vdW-DF-cx run on pyrite-type GeN2 finished: atomic volume = 9 A^3/atom
r²SCAN+rVV10 run on trigonal PtAgCu2Al6 in P3m1 finished: atomic volume = 16 A^3/atom
DFT (r2SCAN) run on monoclinic Na4Cd4P2BiSb in Pm finished: atomic volume = 25 A^3/atom
PET-OMat-S (machine-learned potential) run on Ba3NbFe2S9 in P-3m1, at 0.5 GPa finished: atomic volume = 22 A^3/atom
DFT (LDA) run on tetragonal VMnAl2 in P4/mmm finished: atomic volume = 13 A^3/atom
DFT (r2SCAN) run on stannite-type Cu2MnGeSe4 finished: atomic volume = 22 A^3/atom
DFT-PBEsol run on trigonal CoAg2CuIn2 in P3m1 finished: atomic volume = 16 A^3/atom
r²SCAN+rVV10 run on monoclinic C10H10Cl2N2Pd in C2/m finished: atomic volume = 11 A^3/atom
hybrid DFT (HSE06) run on tetragonal NdScAs in I4/mmm finished: atomic volume = 24 A^3/atom
rVV10 run on monoclinic NbZr2Te3SSe2 in Cm finished: atomic volume = 27 A^3/atom
hybrid DFT (HSE06) run on rhombohedral Ga3Al5P7As in R3m, (0001) biaxial strain, ε = -1.5% finished: atomic volume = 20 A^3/atom
rVV10 run on rhombohedral TlGaSeTe in R3m finished: atomic volume = 32 A^3/atom